{"formula": "Al4B2As3Sb3", "sg": "Cm, No. 8", "case": "point defect Sn_Sb (site 2 of 3), substituted fraction x = 1/9", "xc": "PET-MAD-S 1.6 (machine-learned potential)", "substitutional energy [eV]": 1.00}
{"formula": "LaAu2In", "sg": "P63/mmc", "case": "(11-20) surface, 12.0 Å film", "xc": "r²SCAN", "surface energy σ [J/m2]": 0.92}
{"formula": "Cu2Rh3Y", "sg": "P6/mmm, No. 191", "case": "neutral point defect v_Y, 36 atoms per supercell, pure elements as reference", "xc": "HSE", "remark": "doubtful: it includes the strain energy of another functional's geometry", "defect formation energy [eV]": 5.70}
{"formula": "SbNS", "sg": "P2_1/c, No. 14", "xc": "rev-vdW-DF2", "average distance d_avg from S to the 2 nearest atoms [Å]": 2.494}